DFT results

PBEsol gives the solute Bi on the (111) surface of Cu (Fm-3m) (unreconstructed, with the A step (close-packed, with a square microfacet), on the vicinal (557) surface with terraces 12.4 Å wide, one Bi per 7.6 Å of step, with Bi in place of a top-layer Cu atom in the terrace's middle) (remark: converged only to about 0.04 eV) a change in work function (Φ − Φ_clean) of -0.22 eV.
rev-vdW-DF2 predicts that atomic Cl on the Si/Ti-terminated Ti5Si3(0001) surface (2.1 Cl atoms/nm², most stable site) has a max. host atom displacement of 0.13 Å and an elastic energy of the host crystal of 0.15 eV.
r2SCAN on HSE06 geometries predicts that the vacancy–Hf complex (VO–HfY) in cubic yttrium(III) oxide (Ia-3, #206) (charge 0, spin 1/2, on the Y site with 6 O at a mean 2.28 Å, about C1 symmetry, nucleus: Y with 5 O at 2.24 to 2.35 Å, with the most spin) (remark: hardly checked against measurements for such a metal; the orbital term is left out, and may be large; the isotropic part lacks core polarization) has an isotropic HFCC of ⁸⁹Y of -27.7 MHz and an anisotropic ⁸⁹Y hyperfine parameter b (A∥ = a + 2b) of -4.25 MHz.
PBEsol predicts that the band of the symmetric Ti-N stretch of N bonded to two C and Ti (one mode per cell) at the reacting site after the step Ti(NMe2)4 → Ti(NMe2)3* + NMe2* on Ru(0001), with a quarter layer of O in hcp hollows (2×2) (1.0 nm² cell) (remark: the product may have lower forms) has a mean length of the bonds involved in the stretch of 1.936 Å.
DD-PBE0 on HSE06 geometries predicts that Cr on Al's site in wurtzite AlN (P63mc) (charge +1, spin 1, about C3v symmetry, nucleus: N with 1 Cr at 1.89 Å and 3 Al at 1.93 Å, 1.89 Å from the atom with the most spin) has an isotropic part of the nitrogen-14 hyperfine tensor of -3.75 MHz, a ¹⁴N anisotropic hyperfine constant b (A∥ = a + 2b) of -1.18 MHz, a ¹⁴N quadrupole coupling constant e²qQ/h of 0.86 MHz and a spin density integrated over the atom's Voronoi cell of -0.004 electrons.
r2SCAN predicts that the S–Nb complex (SO–NbHf) in m-hafnium dioxide (defect charge +1, O site with CN = 3, host d(O–Hf) = 2.04–2.14 Å) has a Bader charge of one O atom 2.2 Å from the defect center (lower value of the 2 types at that distance) of -1.32 e, a 2-atom average QTAIM charge for the higher-valued of 2 kinds of O site 2.2 Å from the defect centre of -1.24 e, a Bader charge of one O atom 2.3 Å from the defect center of -1.31 e, a Bader charge of one O atom 2.9 Å from the defect center of -1.29 e, a Bader charge of one Hf atom 3.0 Å from the defect center (lower value of the 2 types at that distance) of 2.59 e and a Bader charge of one Hf atom 3.0 Å from the defect center (higher value of the 2 types at that distance) of 2.65 e.
r2SCAN with semicore states predicts that an O atom (bonded to 2 Ga and 2 Zn at 1.87 to 2.31 Å) in amorphous In-Ga-Zn-O (In:Ga:Zn = 2:1:1) (pristine structure from quench run 8) (remark: such values missed their lab check; a learned potential made the glass) has a ¹⁷O quadrupolar coupling constant C_Q of -3.05 MHz.
TASK predicts that an In vacancy near the interface of pseudomorphic In0.5Ga0.5As on InP(001) (z = 0.8 Å into InP, with z = 0 at interface 1, site surrounded by 2 As and 2 P nearest neighbours) (remark: one site in one model; a metastable level in HSE06; the defect moves or rebonds away from this site; a broken-symmetry spin state; the same calculation in HSE06 missed its lab check) has an E_t − E_v (0/-1), In0.5Ga0.5As of 0.23 eV.
HSE06-D3(BJ)//r2SCAN+rVV10 predicts that the etch step (*Si)2CH2 → the surface without it + CH2(g) (CH2 leaving; once the site has reacted with 1 H2) on 4H-SiC(000-1), with one H on each top C atom (0.98 nm² cell) (remark: r2SCAN+rVV10 missed its lab check on barriers; a spin crossing wasn't calculated; no saddle was found; on the hexagonally stacked one of this polytype's two terraces) has a reaction barrier of 4.83 eV.
r2SCAN with semicore states gives an O atom (bonded to 2 In and 2 Ga at 1.91 to 2.19 Å) in amorphous In-Ga oxide (In:Ga = 1:5) (defect-free, quenched sample 6) (remark: such values missed their lab check; a learned potential made the glass) a ¹⁷O quadrupolar coupling constant C_Q of 3.94 MHz.
r2SCAN molecular dynamics gives the recoil ejection of GeCl from the surface of Si0.5Ge0.5(100)-(2×1):Cl surface with one Cl bonded to each dimer atom (center-of-mass impulse on GeCl along the outward normal, with its Ge atom 2.09 Å below the highest atom and 3 Ge-Si bonds to the substrate, cell area 1.22 nm², T = 0 K) (remark: not checked against measurements) an outward translational energy of desorbed GeCl (estimated, 7.903 eV recoil) of 0.08 eV.
r2SCAN predicts that one Cl atom captured by the Ti monovacancy in tetragonal titanium aluminide (P4/mmm, #123) (Cl with 4 Ti and 4 Al neighbors, one Al leaving its site to form the antisite Al_Ti) (remark: run without spin, though r2SCAN would give the crystal moments) has a Cl Bader charge of -1.02 e and a Bader atomic volume of chlorine of 19.0 Å³.
r2SCAN+rVV10 predicts that the reaction SiH3Cl(g) → SiH3* + Cl* (dissociative adsorption; SiH3 goes to the Ge atom and Cl to the Sn atom) at neighbouring atoms of two dimers in one row (bare Ge and bare Sn) on H-terminated Ge(001)-(2×1) except at the reaction site (slab model with a 2.56 nm² lateral cell) has a d(Si–Ge) at the TS (bond formed) of 2.73 Å, a d(Cl–Sn) at the TS (bond formed) of 2.70 Å, a R(Si-Cl) in the transition-state geometry, bond broken of 2.28 Å and a lower bound on the imaginary frequency of the transition state of 203 cm⁻¹.
r2SCAN+rVV10 gives a 3-atom Au cluster on W(110), with half a layer of O in threefold hollows (2×1) (lowest flat-lying form) a shortest Au-Au distance in the cluster of 2.77 Å, a d_min(W_surf) of 2.72 Å, a q_B(cluster) of -0.96 e, a cluster net spin magnetic moment from Hirshfeld analysis of 0.0 Bohr magnetons and a cluster–substrate binding energy excluding the relaxation of the detached cluster (positive = bound) of 7.46 eV.
HSE06 on r2SCAN geometries predicts that a Zn atom (bonded to 4 O; 3.30 Å from the defect) at an O vacancy holding two H (charge 0; as two H on metals; the missing O was bonded to 2 In and 2 Zn; nearest metals In at 2.0 Å, Zn at 2.0 Å, Zn at 2.2 Å, In at 2.7 Å and Ga at 3.3 Å) in InGaZnO4 (amorphous, quench rate = 3 K/ps) (remark: such values missed their lab check; a learned potential made the glass) has a ⁶⁷Zn quadrupole coupling constant (C_Q) of -18.0 MHz.
ωB97M-V//ωB97X-D3(BJ) gives the gas-phase dissociative ionization e⁻ + Y(OH)(OEt)2 → Y(OH)(OEt) + OEt⁺ (rearranged) + 2 e⁻ (remark: not checked against measurements) a thermodynamic threshold energy at 0 K of 11.02 eV.
PBEsol on r2SCAN+rVV10 geometries gives a free-standing (-111) film of 6 cation layers cut from monoclinic (P21/c) Hf0.5Zr0.5O2 (Hf and Zr in alternate planes, bare, doped with 2 Lu for Hf and 1 O vacancy per 44 Å² cell, dopants in the outermost cation layer) (remark: not checked against measurements) a ΔE_sol for host + bixbyite Lu2O3 → Lu-doped host + monoclinic HfO2 of -0.127 eV per Lu and a doping-induced shift of the dopant-side vacuum level relative to the far-side vacuum level of -0.85 eV.
r2SCAN gives one Ar atom captured by the N monovacancy in tetragonal dititanium nitride (P4_2/mnm, #136) (argon with 6 Ti in its first coordination shell) (remark: rough, from a coarse k-mesh) a relaxation volume of 12.9 Å³.
HSE06-D3(BJ)//r2SCAN+rVV10 with a ωB97M-V cluster correction predicts that the reaction AsH2C(CH3)3(g) → AsHC(CH3)3* + H* (dissociative adsorption) at the two atoms of one dimer (bare Ge and bare Ge) on Cl-terminated Ge(001)-(2×1) except at the reaction site (slab model with a 2.56 nm² lateral cell) (remark: r2SCAN+rVV10 missed its lab check on barriers) has an E_a from the adsorbed state of 1.42 eV, an apparent barrier referenced to separated reactants of -0.56 eV and a backward reaction barrier of 1.44 eV.
r2SCAN gives an O atom (bonded to 3 In; 3.07 Å from the defect) at an O vacancy holding one H (charge -1; as H on metal; the missing O was bonded to 1 In, 1 Ga and 2 Zn; nearest metals Ga at 1.7 Å, Zn at 1.9 Å, Zn at 1.9 Å, In at 2.6 Å and Ga at 3.2 Å) in amorphous In-Ga-Zn-O (In:Ga:Zn = 4:2:3) (remark: not checked against measurements; a learned potential made the glass; metals trap two of the electrons, and in HSE06 such forms are almost never as stable as charge +1; without the cell's charged background, about 0.2 eV higher per unit of positive charge; with the core hole its sign may differ) an O 1s binding energy shift in the initial-state approximation, relative to the O mean in the pristine film of -0.07 eV and an initial-state contribution to the O 1s binding energy shift, referenced to the same atom with no defect present of 0.18 eV.
r2SCAN gives La on Zr's site next to a vacancy of O in ZrSiO4 (I41/amd) (charge +1) (remark: such values missed their lab check) an O 1s XPS binding energy shift from the pristine host (initial-state approximation, one atom 3.5 Å away from the defect center) of 0.74 eV, an O 1s XPS binding energy shift from the pristine host (initial-state approximation, one atom 4.9 Å away from the defect center) of 0.56 eV and an O 1s XPS binding energy shift from the pristine host (initial-state approximation, one atom 5.1 Å away from the defect center) of 1.35 eV.
HSE06-D3(BJ)//r2SCAN+rVV10 with a ωB97M-V cluster correction predicts that the reaction SiH3CH3(g) → SiH3* + CH3* (dissociative adsorption) at the two atoms of the upper terrace's last dimer (bare Si and bare Si) on otherwise H-saturated Si(001)(2×1) containing rebonded SB steps (slab model with a 4.73 nm² lateral cell) (remark: r2SCAN+rVV10 missed its lab check on barriers; a bare dimer is flat rather than buckled in some state) has an E_a from the adsorbed state of 1.35 eV, an apparent barrier referenced to separated reactants of 0.93 eV, a backward reaction barrier of 3.31 eV and an overall energy barrier (largest rise from any state to a later one) of 1.35 eV.
HISS gives Zn_Hf point defect close to the interface of amorphous HfO2 on amorphous InGa3Zn2O8 (1.0 Å from interface 1 into the amorphous HfO2 layer, 5 O neighbours, Fermi level at the valence-band maximum of amorphous InGa3Zn2O8, elemental references hcp Zn and hcp Hf) (remark: one site in one model; not converged with the cell's size; a hybrid's energy for a metal is a doubtful reference; not checked against measurements) an E^f (q = -2) of 13.95 eV.
r2SCAN on HSE06 geometries predicts that the B–B complex (BSi–BSi) in hafnon (hafnium orthosilicate) (charge -1, spin 1/2, about C1 symmetry, nucleus: Hf with 8 O at 2.08 to 2.37 Å, 2.32 Å from the atom with the most spin) (remark: this charge is never the stable one; the isotropic part lacks core polarization) has a Hf-177 isotropic HFCC of -11.6 MHz and a ¹⁷⁷Hf anisotropic hyperfine parameter b (A∥ = a + 2b) of -0.52 MHz.